Computed values

## AlN(0001), with NH2 on three in four of the top Al atoms and NH3 on the rest, reaction Mo(C6H6)2 → Mo(C6H6)* + C6H6, 1.00 nm² cell, gas at 10 Pa
transition-state theory on r2SCAN+rVV10 results
remark: this method missed its lab check on sticking probabilities; a lower path may exist; a structure isn't fully relaxed; an upper limit; from a constrained structure, not a true saddle; the polar slab has an unscreened field; with estimated vibrations
log10 of the fraction of impinging molecules that react at 250 °C: -21.1

## gas-phase reaction WCl5 + B(OH)(OSiH3)2 → W(OB(OSiH3)2)Cl4 + HCl, second reactant: a molecular model of boron's hydroxyl; surface modeled: silica
transition-state theory with Eckart tunneling on ωB97M-V//ωB97X-D3(BJ) results
remark: not checked against measurements; strong spin-orbit coupling is left out
log10 of the reaction efficiency k/k_coll at 100 °C in the high-pressure limit: -7.6
log10 of the reaction efficiency k/k_coll at 200 °C in the high-pressure limit: -7.3
log10 of the reaction efficiency k/k_coll at 300 °C in the high-pressure limit: -7.1
log10 of the reaction efficiency k/k_coll at 400 °C in the high-pressure limit: -7.0

## gas-phase reaction MoO2Br2 + Si(NH2)4 → MoO(OSi(NH2)3)(NH2)Br2, second reactant: a molecular model of an amino group; surface modeled: silicon nitride
transition-state theory with Eckart tunneling on ωB97M-V//ωB97X-D3(BJ) (ωB97X-V for some structures) results
remark: not checked against measurements; another of the model's groups binds in the highest saddle, which may lie too low; overstated, as the saddle lies below the reactants
log10 of the reaction efficiency k/k_coll at 100 °C in the high-pressure limit: -5.6
log10 of the reaction efficiency k/k_coll at 200 °C in the high-pressure limit: -5.9
log10 of the reaction efficiency k/k_coll at 300 °C in the high-pressure limit: -6.1
log10 of the reaction efficiency k/k_coll at 400 °C in the high-pressure limit: -6.2

## gas-phase oxidative addition of HCl to Pt(CH3)2(CO)2 to form PtH(CH3)2Cl(CO)2
transition-state theory with Eckart tunneling on ωB97M-V//ωB97X-D3(BJ) results
remark: this method missed its lab check on rates; may be far slower at low pressure
log10 of the reaction efficiency k/k_coll at 100 °C in the high-pressure limit: -27.9
log10 of the reaction efficiency k/k_coll at 200 °C in the high-pressure limit: -22.9
log10 of the reaction efficiency k/k_coll at 300 °C in the high-pressure limit: -19.6
log10 of the reaction efficiency k/k_coll at 400 °C in the high-pressure limit: -17.2

## bare TiN(100), reaction Mo(MeCp)(CO)2(NO) → O* + C8H7MoNO2* (Mo(MeCp)(CO)2(NO) = dicarbonyl(methylcyclopentadienyl)(nitrosyl)molybdenum) at a full inhibitor layer of acetylacetone (enol) (bound by Hacac → C5H7O2* + ½ H2; 3.4 per nm²), 1.78 nm² cell, gas at 10 Pa
transition-state theory on rev-vdW-DF2//r2SCAN+rVV10 results
remark: not checked against measurements; with estimated vibrations
log10 of the fraction of impinging molecules that react at 250 °C: -23.8

## the gas-phase addition WO2Cl2 + H2 → W(OH)2Cl2
transition-state theory with Eckart tunneling on ωB97M-V//ωB97X-D3(BJ) results
remark: not checked against measurements; needs a change of spin, so may be far slower; may be far slower at low pressure; a path in another spin may be far faster; strong spin-orbit coupling is left out
log10 of the per-collision reaction probability for the singlet pathway at 100 °C in the high-pressure limit: -36.4
log10 of the per-collision reaction probability for the singlet pathway at 200 °C in the high-pressure limit: -30.6
log10 of the per-collision reaction probability for the singlet pathway at 300 °C in the high-pressure limit: -26.2
log10 of the per-collision reaction probability for the singlet pathway at 400 °C in the high-pressure limit: -23.0

## clean C54-TiSi2(001), reaction SiMe3(NMe2) → C5H14NSi* + H* (by C-H scission; SiMe3(NMe2) = (dimethylamino)trimethylsilane), 1.57 nm² cell, gas at 10 Pa
transition-state theory on optB88-vdW//r2SCAN+rVV10 results
remark: r2SCAN+rVV10 missed its lab check on sticking probabilities; the slab has a lower form
log10 of the fraction of impinging molecules that react at 250 °C: -3.9

## gas-phase reaction MoO2Br2 + Si(OH)(OSiH3)3 → MoO2(OSi(OSiH3)3)Br + HBr, second reactant: a molecular model of a lone silanol; surface modeled: silica
transition-state theory with Eckart tunneling on ωB97M-V//ωB97X-D3(BJ) results
remark: not checked against measurements
log10 of the reaction efficiency k/k_coll at 100 °C in the high-pressure limit: -12.4
log10 of the reaction efficiency k/k_coll at 200 °C in the high-pressure limit: -11.5
log10 of the reaction efficiency k/k_coll at 300 °C in the high-pressure limit: -10.8
log10 of the reaction efficiency k/k_coll at 400 °C in the high-pressure limit: -10.4

## bare (0001) face of ruthenium, reaction Mo(PhEt)2 → C16H19Mo* + H* (by C-H scission; Mo(PhEt)2 = bis(ethylbenzene)molybdenum), 1.01 nm² cell, gas at 10 Pa
transition-state theory on r2SCAN+rVV10 results
remark: this method missed its lab check on sticking probabilities; a structure isn't fully relaxed; crowded by its periodic images
log10 of the fraction of impinging molecules that react at 250 °C: 0.0

## amorphous HfO2 with 6.7 OH per nm², reaction O-[C4H12NSi]* + HfCp(OMe)3 → O-Hf(C5H5)(OMe)2* + [C4H12NSi]OMe (HfCp(OMe)3 = (cyclopentadienyl)trimethoxohafnium) at a full inhibitor layer of bis(dimethylamino)dimethylsilane (bound by SiMe2(NMe2)2 + H* → SiC4H12N* + C2H7N; 1.7 per nm²), 1.19 nm² cell, gas at 10 Pa
transition-state theory on r2SCAN+rVV10 results
remark: not checked against measurements; no saddle was found; one patch of a glass that a learned potential made; the products lie above the transition state; with estimated vibrations
log10 of the fraction of impinging molecules that react at 250 °C: -11.2

## protolytic elimination of HI from TiI4 + N2H4 to form Ti(NH2NH)I3 in the gas phase
transition-state theory with Eckart tunneling on ωB97M-V//ωB97X-D3(BJ) results
remark: this method missed its lab check on rates; overstated, as the saddle lies below the reactants
log10 of the reaction efficiency k/k_coll at 100 °C in the high-pressure limit: -2.5
log10 of the reaction efficiency k/k_coll at 200 °C in the high-pressure limit: -3.1
log10 of the reaction efficiency k/k_coll at 300 °C in the high-pressure limit: -3.4
log10 of the reaction efficiency k/k_coll at 400 °C in the high-pressure limit: -3.7

## gas-phase oxidative addition of H2 to Co(CH2CHCH2)(CO)2 to form CoH2(CH2CHCH2)(CO)2
transition-state theory with Eckart tunneling on ωB97M-V//ωB97X-D3(BJ) results
remark: this method missed its lab check on rates; may be far slower at low pressure
log10 of the reaction efficiency k/k_coll at 100 °C in the high-pressure limit: -7.5
log10 of the reaction efficiency k/k_coll at 200 °C in the high-pressure limit: -6.7
log10 of the reaction efficiency k/k_coll at 300 °C in the high-pressure limit: -6.1
log10 of the reaction efficiency k/k_coll at 400 °C in the high-pressure limit: -5.7

## a-Al2O3 slab with 7.2 surface OH per nm², reaction Mo(C6H6)2 → Mo(C6H6)* + C6H6 at a full inhibitor layer of bis(dimethylamino)dimethylsilane (bound by SiMe2(NMe2)2 + H* → SiC4H12N* + C2H7N; 1.8 per nm²), less one molecule per cell,, 1.11 nm² cell, gas at 10 Pa
transition-state theory on optB88-vdW//r2SCAN+rVV10 results
remark: not checked against measurements; a structure isn't fully relaxed; from a constrained structure, not a true saddle; one patch of a glass that a learned potential made; the slab has a lower form; the true top may be higher; with estimated vibrations
log10 of the fraction of impinging molecules that react at 250 °C: -16.0

## gas-phase oxidative addition of NH3 to Rh(Me-amd)(CO) to give RhH(Me-amd)(NH2)(CO), Me-amd: N,N'-dimethylacetamidinate
transition-state theory with Eckart tunneling on ωB97M-V//ωB97X-D3(BJ) results
remark: this method missed its lab check on rates; may be far slower at low pressure; the pair may be trapped as a complex
log10 of the reaction efficiency k/k_coll at 100 °C in the high-pressure limit: -6.4
log10 of the reaction efficiency k/k_coll at 200 °C in the high-pressure limit: -6.1
log10 of the reaction efficiency k/k_coll at 300 °C in the high-pressure limit: -5.8
log10 of the reaction efficiency k/k_coll at 400 °C in the high-pressure limit: -5.6

## abstraction reaction HfF4 + SiH3 → HfF3 + SiH3F in the gas phase
transition-state theory with Eckart tunneling on ωB97M-V//ωB97X-D3(BJ) results
remark: not checked against measurements; strong spin-orbit coupling is left out
log10 of the reaction efficiency k/k_coll at 100 °C in the high-pressure limit: -9.2
log10 of the reaction efficiency k/k_coll at 200 °C in the high-pressure limit: -8.0
log10 of the reaction efficiency k/k_coll at 300 °C in the high-pressure limit: -7.2
log10 of the reaction efficiency k/k_coll at 400 °C in the high-pressure limit: -6.6

## bare W(110), reaction BuSH → SBu* + H* (by S-H scission; BuSH = butanethiol), 1.13 nm² cell, gas at 10 Pa
transition-state theory on optB88-vdW//r2SCAN+rVV10 results
remark: r2SCAN+rVV10 missed its lab check on sticking probabilities; an upper limit; no saddle was found
log10 of the fraction of impinging molecules that react at 250 °C: 0.0

## vapor-phase conversion of WCl6 and AlH3 into WHCl5 and AlH2Cl by exchange of ligands
transition-state theory with Eckart tunneling on ωB97M-V//ωB97X-D3(BJ) results
remark: not checked against measurements; part of the path wasn't followed, so the barrier may be higher
log10 of the reaction efficiency k/k_coll at 100 °C in the high-pressure limit: -5.1
log10 of the reaction efficiency k/k_coll at 200 °C in the high-pressure limit: -4.7
log10 of the reaction efficiency k/k_coll at 300 °C in the high-pressure limit: -4.4
log10 of the reaction efficiency k/k_coll at 400 °C in the high-pressure limit: -4.2

## vapor-phase conversion of SiH(CH3)3 and AlCl3 into SiHCl(CH3)2 and Al(CH3)Cl2 by exchange of ligands
transition-state theory with Eckart tunneling on ωB97M-V//ωB97X-D3(BJ) results
remark: not checked against measurements
log10 of the reaction efficiency k/k_coll at 100 °C in the high-pressure limit: -20.0
log10 of the reaction efficiency k/k_coll at 200 °C in the high-pressure limit: -16.9
log10 of the reaction efficiency k/k_coll at 300 °C in the high-pressure limit: -14.9
log10 of the reaction efficiency k/k_coll at 400 °C in the high-pressure limit: -13.5

## the gas-phase oxygen transfer RhCp + N2O → RhOCp + N2
transition-state theory with Eckart tunneling on ωB97M-V//ωB97X-D3(BJ) results
remark: this method missed its lab check on rates; needs a change of spin, so may be far slower; overstated, as the saddle lies below the reactants
decadic logarithm of the limiting high-pressure reaction probability per collision for the S = 1 pathway at 100 °C: -0.3
decadic logarithm of the limiting high-pressure reaction probability per collision for the S = 1 pathway at 200 °C: -0.8
decadic logarithm of the limiting high-pressure reaction probability per collision for the S = 1 pathway at 300 °C: -1.2
decadic logarithm of the limiting high-pressure reaction probability per collision for the S = 1 pathway at 400 °C: -1.5

## a-Si3N4 surface bearing 4.3 NH2 groups and 4.3 NH groups per nm², reaction N-H* + SiH2I2 → N-SiH2I* + HI, 1.16 nm² cell, gas at 10 Pa
transition-state theory on ωB97M-V//r2SCAN+rVV10 results
remark: r2SCAN+rVV10 missed its lab check on sticking probabilities; its edge-sharing tetrahedra may be unusually reactive; one patch of a glass that a learned potential made; the slab has a lower form
log10 of the fraction of impinging molecules that react at 250 °C: -1.3

## hydroxylated ZrO2(-111) in the monoclinic phase, with 4.5 bridging OH/nm², reaction Ru(tmm)(CO)3 → Ru(tmm)(CO)2* + CO (Ru(tmm)(CO)3 = tricarbonyl(trimethylenemethane)ruthenium) at a full inhibitor layer of acetic acid (bound by AcOH + OH* → C2H3O2* + H2O; 4.5 per nm²), less one molecule per cell,, 1.33 nm² cell, gas at 10 Pa
transition-state theory on ωB97M-V//r2SCAN+rVV10 results
remark: not checked against measurements; no saddle was found; the products lie above the transition state; with estimated vibrations
log10 of the fraction of impinging molecules that react at 250 °C: -11.3

## gas-phase abstraction Ir(MeCp)(cod) + H → Ir(cyclo[C(CH2)CHCHCHCH])(cod) + H2, cod: 1,5-cyclooctadiene
transition-state theory with Eckart tunneling on ωB97M-V//ωB97X-D3(BJ) results
remark: not checked against measurements
log10 of the reaction efficiency k/k_coll at 100 °C in the high-pressure limit: -6.5
log10 of the reaction efficiency k/k_coll at 200 °C in the high-pressure limit: -5.8
log10 of the reaction efficiency k/k_coll at 300 °C in the high-pressure limit: -5.2
log10 of the reaction efficiency k/k_coll at 400 °C in the high-pressure limit: -4.8

## bare (110) face of molybdenum, reaction [C4H9S]* + MoCl5 → Cl* + [C4H9S]MoCl4* at a full inhibitor layer of butanethiol (bound by BuSH → C4H9S* + ½ H2; 5.9 per nm²), less one molecule per cell,, 1.54 nm² cell, gas at 10 Pa
transition-state theory on rev-vdW-DF2//r2SCAN+rVV10 results
remark: not checked against measurements; from a constrained structure, not a true saddle; the top may be a constrained point on the way into the layer; with estimated vibrations
log10 of the fraction of impinging molecules that react at 400 °C: 0.0

## the gas-phase ligand exchange Ru(C2H5)Cp(CO)2 + SiH3N(CH3)2 → Ru(N(CH3)2)Cp(CO)2 + SiH3CH2CH3
transition-state theory with Eckart tunneling on ωB97M-V//ωB97X-D3(BJ) results
remark: not checked against measurements; part of the path wasn't followed, so the barrier may be higher
log10 of the reaction efficiency k/k_coll at 100 °C in the high-pressure limit: -42.4
log10 of the reaction efficiency k/k_coll at 200 °C in the high-pressure limit: -35.0
log10 of the reaction efficiency k/k_coll at 300 °C in the high-pressure limit: -30.1
log10 of the reaction efficiency k/k_coll at 400 °C in the high-pressure limit: -26.7

## the gas-phase insertion SiCl4 + SiCl2 → Si2Cl6
transition-state theory with Eckart tunneling on ωB97M-V//ωB97X-D3(BJ) results
remark: this method missed its lab check on rates; may be far slower at low pressure
log10 of the reaction efficiency k/k_coll at 100 °C in the high-pressure limit: -13.4
log10 of the reaction efficiency k/k_coll at 200 °C in the high-pressure limit: -11.7
log10 of the reaction efficiency k/k_coll at 300 °C in the high-pressure limit: -10.6
log10 of the reaction efficiency k/k_coll at 400 °C in the high-pressure limit: -9.8

## gas-phase abstraction Hf(N(CH3)2)4 + H → Hf(CH3NCH2)(N(CH3)2)3 + H2
transition-state theory with Eckart tunneling on ωB97M-V//ωB97X-D3(BJ) results
remark: not checked against measurements
log10 of the reaction efficiency k/k_coll at 100 °C in the high-pressure limit: -3.4
log10 of the reaction efficiency k/k_coll at 200 °C in the high-pressure limit: -3.0
log10 of the reaction efficiency k/k_coll at 300 °C in the high-pressure limit: -2.8
log10 of the reaction efficiency k/k_coll at 400 °C in the high-pressure limit: -2.6

## the gas-phase addition WO2Cl2 + SiH4 → WH(O)(SiH3O)Cl2
transition-state theory with Eckart tunneling on ωB97M-V//ωB97X-D3(BJ) results
remark: not checked against measurements; may be far slower at low pressure
log10 of the reaction efficiency k/k_coll at 100 °C in the high-pressure limit: -13.6
log10 of the reaction efficiency k/k_coll at 200 °C in the high-pressure limit: -11.6
log10 of the reaction efficiency k/k_coll at 300 °C in the high-pressure limit: -10.3
log10 of the reaction efficiency k/k_coll at 400 °C in the high-pressure limit: -9.3

## SiOCH model surface of methylated a-SiO2 (2.8 Si-CH3/nm², 1.4 OH/nm²), reaction O-H* + AlMe2(OiPr) → O-AlMe2* + iPrOH (AlMe2(OiPr) = isopropoxodimethylaluminium), 1.45 nm² cell, gas at 10 Pa
transition-state theory on rev-vdW-DF2//r2SCAN+rVV10 results
remark: this method missed its lab check on sticking probabilities; an upper limit; no saddle was found; one patch of a glass that a learned potential made; the slab may have a lower form
log10 of the fraction of impinging molecules that react at 250 °C: 0.0

## amorphous Ta2O5 with 4.7 OH per nm², reaction O-H* + Ru(EtCp)2 → O-Ru(EtCp)* + EtCpH (Ru(EtCp)2 = bis(ethylcyclopentadienyl)ruthenium) at a full inhibitor layer of bis(dimethylamino)dimethylsilane (bound by SiMe2(NMe2)2 + H* → SiC4H12N* + C2H7N; 3.1 per nm²), less one molecule per cell,, 1.27 nm² cell, gas at 10 Pa
transition-state theory on ωB97M-V//r2SCAN+rVV10 results
remark: not checked against measurements; no saddle was found; one patch of a glass that a learned potential made; the products lie above the transition state; the slab has a lower form; with estimated vibrations
log10 of the fraction of impinging molecules that react at 250 °C: -18.5

## the gas-phase ligand exchange Ga(CH3)3 + SiH2Cl2 → Ga(CH3)2Cl + SiH2ClCH3
transition-state theory with Eckart tunneling on ωB97M-V//ωB97X-D3(BJ) results
remark: not checked against measurements
log10 of the reaction efficiency k/k_coll at 100 °C in the high-pressure limit: -19.1
log10 of the reaction efficiency k/k_coll at 200 °C in the high-pressure limit: -16.3
log10 of the reaction efficiency k/k_coll at 300 °C in the high-pressure limit: -14.4
log10 of the reaction efficiency k/k_coll at 400 °C in the high-pressure limit: -13.0

## gas-phase ligand exchange WH2Cp2 + Al(CH3)3 → WH(CH3)Cp2 + AlH(CH3)2
transition-state theory with Eckart tunneling on ωB97M-V//ωB97X-D3(BJ) results
remark: not checked against measurements
log10 of the reaction efficiency k/k_coll at 100 °C in the high-pressure limit: -27.9
log10 of the reaction efficiency k/k_coll at 200 °C in the high-pressure limit: -23.3
log10 of the reaction efficiency k/k_coll at 300 °C in the high-pressure limit: -20.3
log10 of the reaction efficiency k/k_coll at 400 °C in the high-pressure limit: -18.2

## vapor-phase conversion of GeCl4 and AlH3 into GeHCl3 and AlH2Cl by exchange of ligands
transition-state theory with Eckart tunneling on ωB97M-V//ωB97X-D3(BJ) results
remark: not checked against measurements; part of the path wasn't followed, so the barrier may be higher; overstated, as the saddle lies below the reactants
log10 of the reaction efficiency k/k_coll at 100 °C in the high-pressure limit: -3.0
log10 of the reaction efficiency k/k_coll at 200 °C in the high-pressure limit: -3.2
log10 of the reaction efficiency k/k_coll at 300 °C in the high-pressure limit: -3.3
log10 of the reaction efficiency k/k_coll at 400 °C in the high-pressure limit: -3.4